{"formula": "orthorhombic lanthanum rhodium silicide LaRh3Si2", "sg": "Imma", "xc": "r2SCAN", "electric field gradient Vzz at La [×10²¹ V/m²]": 19.5, "quadrupole asymmetry parameter for lanthanum": 0.19, "modulus of the lanthanum nuclear quadrupole coupling e²Qq/h [MHz]": 97.2, "frequency of the uppermost La NQR line [MHz]": 20.8, "electric field gradient Vzz at Si [×10²¹ V/m²]": -3.11, "quadrupole asymmetry parameter for silicon": 0.81}
{"formula": "monoclinic La-Rh-Ag-In compound La2RhAgIn", "sg": "P2_1/m", "xc": "r2SCAN", "density of states at the Fermi level [per eV per atom]": 0.67}
{"formula": "monoclinic calcium vanadium fluoride CaVF7", "sg": "P2_1/m", "xc": "r2SCAN+SOC", "r2SCAN gap with SOC [eV]": 2.85}
{"formula": "rhombohedral potassium calcium cerium sulfide K4CaCe3S8", "sg": "R-3m", "xc": "r2SCAN+rVV10", "spin polarisation of the current [%]": 100}
{"formula": "tetragonal lanthanum nickel silver antimonide La2Ni4AgSb3", "sg": "P-4m2", "xc": "r2SCAN", "ρ × λ (worst axis) [×10⁻¹⁶ Ω m²]": 61.8}
{"formula": "monoclinic C8H13NO2", "sg": "P2_1", "xc": "r2SCAN+rVV10", "conduction-band effective mass along a [m_e]": 2.9, "effective electron mass in the b direction [m_e]": 6.3, "effective mass of electrons along the ab-plane normal [m_e]": 20}
{"formula": "orthorhombic strontium lead germanide Sr2PbGe2", "sg": "Cmmm", "xc": "HSE06", "theoretical band gap Eg [eV]": 0.0}
{"formula": "monoclinic C10H8CaF4O6", "sg": "C2/c", "xc": "r2SCAN+rVV10", "conduction-band effective mass along the [101] axis [m_e]": 2.5, "effective electron mass in the b direction [m_e]": 2.6, "electron effective mass along an axis tilted 19 degrees from [10−1] [m_e]": 14}
{"formula": "orthorhombic rubidium titanium fluoride RbTiF5", "sg": "Imma", "xc": "r2SCAN shifted to the HSE06 gap", "direct-transition absorption onset at α = 1 × 10⁴ cm⁻¹ [eV]": 7.01, "theoretical absorption onset relative to the band gap [eV]": 0.75, "direct-transition absorption onset at α = 10 × 10⁴ cm⁻¹ [eV]": 7.06, "direct absorption coefficient at 589 nm [per μm]": 0.00, "ideal solar cell efficiency for a 0.5 μm thick absorber with direct absorption only [%]": 0.0}
{"formula": "ZrCrAl5", "sg": "P4/mmm", "xc": "r2SCAN", "CIELAB lightness L*": 74, "CIELAB a*": 0.00, "CIE 1976 b* coordinate": -1, "C* value in CIELAB color space": 1}
{"formula": "tetragonal samarium iridium boride SmIr4B4", "sg": "P4_2/n", "xc": "r2SCAN", "interband part of Im ε(ω) at a photon energy of 3 eV": 14, "interband part of Im ε(ω) at a photon energy of 5 eV": 10}
{"formula": "orthorhombic Ca-Mg-Zn compound CaMg2Zn", "sg": "Cmcm", "xc": "r2SCAN", "Re(ε) at 633 nm": -18, "imaginary relative permittivity (2nk) at 633 nm": 21}
{"formula": "Hf3Zr", "sg": "Imm2", "xc": "r2SCAN", "interband part of Im ε(ω) at a photon energy of 0.5 eV": 15, "interband part of Im ε(ω) at a photon energy of 0.75 eV": 37, "interband part of Im ε(ω) at a photon energy of 1 eV": 45, "interband part of Im ε(ω) at a photon energy of 1.25 eV": 30, "interband part of Im ε(ω) at a photon energy of 1.5 eV": 26, "interband part of Im ε(ω) at a photon energy of 2 eV": 30}
{"formula": "orthorhombic Ti", "sg": "Fmmm", "xc": "r2SCAN", "CIELAB lightness L*": 73, "CIELAB a*": 6, "CIE 1976 b* coordinate": -3, "C* value in CIELAB color space": 6}
{"formula": "cubic Ni-Cu compound Ni7Cu", "sg": "Fm-3m", "xc": "r2SCAN", "shear modulus [GPa]": 95.3, "Young's modulus E [GPa]": 249, "Poisson coefficient": 0.31, "mass density [g/cc]": 9.29, "B [GPa]": 213, "universal anisotropic index": 1.2}
{"formula": "orthorhombic lanthanum aluminum telluride La3AlTe6", "sg": "Cmc2_1", "xc": "r2SCAN+rVV10 shifted to the HSE06 gap", "index of refraction along a at a wavelength of 589 nm": 3.40, "n (E ∥ b, λ = 589 nm)": 3.37, "refractive index for 589 nm light polarised parallel to the c-axis": 3.37}
{"formula": "Mg2Ag6Zn", "sg": "P42/mnm", "xc": "r2SCAN", "ρ × λ (worst axis) [×10⁻¹⁶ Ω m²]": 15.6}
{"formula": "Nd2NiB10", "sg": "Pbam", "xc": "r2SCAN", "Re(ε) at 633 nm": 4.3, "imaginary relative permittivity (2nk) at 633 nm": 14}
{"formula": "rhombohedral Ra2Mg(BO3)2", "sg": "R-3m", "xc": "r2SCAN", "shear modulus [GPa]": 29.9, "Young's modulus E [GPa]": 80.7, "Poisson coefficient": 0.35, "mass density [g/cc]": 6.78, "B [GPa]": 78.8, "universal anisotropic index": 4.1}
{"formula": "trigonal sodium silver zirconium chloride NaAgZrCl6", "sg": "P-31c", "xc": "r2SCAN+rVV10", "average Bader charge of Na [e]": 0.89, "average Bader charge of Ag [e]": 0.64, "average Bader charge of Zr [e]": 2.47, "average Bader charge of Cl [e]": -0.67}
{"formula": "triclinic iron rhodium antimonide FeRhSb4", "sg": "P-1", "xc": "r2SCAN", "maximum spin moment within an atomic sphere [μB]": 1.90}
{"formula": "hexagonal yttrium ruthenium indium germanide Y3RuIn3Ge2", "sg": "P-62m", "xc": "r2SCAN", "volume-normalised absorption cross-section of a small spherical particle in water over 400–700 nm [μm²/μm³]": 9.1, "volume-normalised absorption cross-section of a small spherical particle in water over 700–1350 nm [μm²/μm³]": 3.4}
{"formula": "orthorhombic SrPd2AsH", "sg": "Cmcm", "xc": "r2SCAN", "ħω_p (intraband, unscreened) [eV]": 3.55, "smallest principal Drude plasma energy ħω_p [eV]": 2.61, "lowest volume plasmon energy Ep [eV]": 13.82, "solar absorptance of an opaque sample [%]": 57, "visible transmittance T_vis at a film thickness of 10 nm [%]": 48, "bandwidth of hyperbolic dispersion [eV]": 0.00}
{"formula": "trigonal Sc-Zr-Al compound Sc3ZrAl8", "sg": "P3m1", "xc": "r2SCAN", "reflectance (λ = 450 nm) [%]": 54, "reflectance (λ = 550 nm) [%]": 56, "reflectance (λ = 633 nm) [%]": 58, "reflectance (λ = 650 nm) [%]": 58}
{"formula": "orthorhombic Hf-Zr-Pd compound HfZrPd2", "sg": "Pmc2_1", "xc": "r2SCAN", "average Bader volume of Hf [Å³]": 14.8, "average Bader volume of Zr [Å³]": 14.5, "average Bader volume of Pd [Å³]": 22.9}
{"formula": "rhombohedral Ti2SbP", "sg": "R3m", "xc": "r2SCAN", "Ti 3d partial density of states at the Fermi level per eV per Ti atom": 0.34, "Sb 5s partial density of states at the Fermi level per eV per Sb atom": 0.001, "Sb 5p partial density of states at the Fermi level per eV per Sb atom": 0.021, "P 3p partial density of states at the Fermi level per eV per P atom": 0.008}
{"formula": "ZnNiO(AsO4)", "sg": "Pnma", "xc": "HSE06", "magnitude of the largest Ni magnetic moment within atomic spheres [μB]": 1.00, "magnitude of the largest O magnetic moment within atomic spheres [μB]": 0.15}
{"formula": "triclinic Nb-W-Mo compound Nb3W2Mo2", "sg": "P-1", "xc": "r2SCAN", "theoretical Eg (with SOC) [eV]": 0.00}
{"formula": "orthorhombic Mg-In-Sn compound Mg3In3Sn2", "sg": "Pmmm", "xc": "r2SCAN", "shortest In–In bond length [Å]": 3.15, "minimum Mg–In interatomic distance [Å]": 3.15, "minimum Mg–Sn interatomic distance [Å]": 3.16}
{"formula": "tetragonal hafnium nickel germanide HfNi9Ge2", "sg": "P4/mmm", "xc": "r2SCAN", "ħω_p (intraband, unscreened) [eV]": 2.13, "smallest principal Drude plasma energy ħω_p [eV]": 2.06, "lowest volume plasmon energy Ep [eV]": 17.81, "−ε′/ε″ (633 nm)": 0.42, "solar absorptance of an opaque sample [%]": 38, "visible transmittance T_vis at a film thickness of 10 nm [%]": 21}
{"formula": "rhombohedral protactinium plutonium oxide PaPu6O12", "sg": "R-3", "xc": "r2SCAN+U", "Pa 6d partial density of states at the Fermi level per eV per Pa atom": 0.014, "Pa 5f partial density of states at the Fermi level per eV per Pa atom": 0.11, "Pu 6d partial density of states at the Fermi level per eV per Pu atom": 0.018, "Pu 5f partial density of states at the Fermi level per eV per Pu atom": 1.85, "O 2p partial density of states at the Fermi level per eV per O atom": 0.044}
{"formula": "monoclinic yttrium scandium telluride Y2ScTe4", "sg": "C2/m", "xc": "r2SCAN+rVV10", "magnetization M [μB/atom]": 0.0}